At the sX-LDA level, BaCaAu2Ag2 (P-3m1, #164) shows a computed energy gap of 0.0 eV.
According to LDA, TiZn (P4/mmm, #123) has a computed energy gap of 0.0 eV.
According to HSE06, L12 Pt3In (+1.6% biaxial strain parallel to (111), zero out-of-plane strain) has a computed energy gap of 0.0 eV. As measured, unstrained Pt3In (Cu3Au type, Pm-3m) has a band gap of 0 eV (a metal, no gap).
At the r2SCAN level, Cs4BeSb2 (R-3m, #166) shows a computed energy gap of 1.4 eV.
At the HSE06 level, Ga2PSb (I-42d, #122) shows a computed energy gap of 1.6 eV.
At the WC level, Mg2SnTe3 (Immm, #71) (remark: doubtful: so small a gap may close between the k-points) shows a computed energy gap of 0.0 eV.
At the HSE06 level, InVO4-III shows a computed energy gap of 4.7 eV.
At the WC level, CrAs2 (P-6m2) shows a computed energy gap of 0.0 eV.
According to r2SCAN+SOC, La2TaNbSe8 (C2, #5) has a computed energy gap of 0.4 eV.
At the GW (G0W0@HSE06) level, TiSn3O8 (C222, #21) shows a computed energy gap of 4.9 eV.
According to r2SCAN+SOC, LaRh3Al2 (P6/mmm, #191) (keeping the LaAg3Al2 lattice) has a computed energy gap of 0.0 eV.
According to HISS+SOC, TaHfRu6 (P4/mmm, #123) has a computed energy gap of 0.0 eV.
According to HSE06, Sr2MoH2 (Fmmm, #69) has a computed energy gap of 0.0 eV.
At the LDA level, Hf3ZrNb2N6 (P-6m2, #187) shows a computed energy gap of 0.0 eV.
At the HSE06 level, MgRu2ZnGa2 (P-3m1, #164) shows a computed energy gap of 0.0 eV.
According to HSE06, TiTa3 (C2/m, #12) has a computed energy gap of 0.0 eV.